Simulation summary

CeMnAl2 in Cmcm, No. 63; r²SCAN; Drude plasma frequency 1.53 eV; Fermi velocity vF (rms) 2.77 ×10⁵ m/s; product of resistivity and mean free path 62.9 ×10⁻¹⁶ Ω m²; lowest Drude plasma frequency 1.10 eV; largest principal plasma frequency 1.79 eV; figure of merit ρλ along the optimal transport axis 46.2 ×10⁻¹⁶ Ω m²
Y2MgAg6 in C2/m, No. 12; r²SCAN; Drude plasma frequency 4.12 eV; Fermi velocity vF (rms) 5.23 ×10⁵ m/s; product of resistivity and mean free path 16.6 ×10⁻¹⁶ Ω m²; lowest Drude plasma frequency 3.90 eV; largest principal plasma frequency 4.35 eV; figure of merit ρλ along the optimal transport axis 14.9 ×10⁻¹⁶ Ω m²
Ca3SiO5 in Cm, No. 8; r2SCAN shifted to the HSE06 gap; long-wavelength refractive index 1.73; high-frequency dielectric constant 3.00; real refractive index (589 nm) 1.75; Δn (long-wavelength limit) 0.008; optical anisotropy Δn (589 nm) 0.008; reciprocal dispersive power 51; vs experimental value: Ca3SiO5 (alite): refractive index = 1.7; Ca3SiO5 (hatrurite, R3m): size of the birefringence = 0.006 (at 589 nm, approximate value, natural mineral)
Sr3Zn8 in Immm, No. 71; r²SCAN; ρλ along the worst axis 21.8 ×10⁻¹⁶ Ω m²
Ba2Ir2Sn2B in C2/m, No. 12; r²SCAN; ρλ along the worst axis 78.1 ×10⁻¹⁶ Ω m²
Th4Si3S in I4/mmm, No. 139; r²SCAN; Re εr at 633 nm wavelength 6.2; imaginary part of the dielectric function at 633 nm 15
Sr5Bi2OS in P4/mmm, No. 123; r2SCAN + SOC; valence-band spin splitting 0.00 meV; valence-band spin-splitting constant 0.00 eV Å; conduction-band spin splitting 0.00 meV; spin-splitting parameter α of the conduction band 0.00 eV Å
demicheleite-(Br) (BiSBr) in Pnma; r2SCAN shifted to the HSE06 gap + SOC; refractive index along the a axis at 589 nm 3.11; refractive index along the b axis at 589 nm 3.63; refractive index along the c axis at 589 nm 3.41
Ca2PdGa5 in Cmcm, No. 63; r²SCAN; imaginary part of the interband dielectric function at 3 eV 14; imaginary part of the interband dielectric function at 5 eV 5.3
BiCuPdS3 in P212121, No. 19; r²SCAN; Pugh's ratio B/G 2.66; longitudinal sound velocity 3.75 km/s; vt 1.88 km/s; average sound velocity 2.11 km/s; Debye temperature (ΘD) 230 K; amorphous limit of the lattice thermal conductivity 0.56 W/(m·K)
CoSnBr6 in C2/c, No. 15; r2SCAN+U+rVV10; average Co Bader charge 1.14 e; average Sn Bader charge 1.78 e; average Br Bader charge -0.49 e
Cs3RbMn2Cl9 in P-3m1, No. 164; HSE06; calculated energy gap 0.0 eV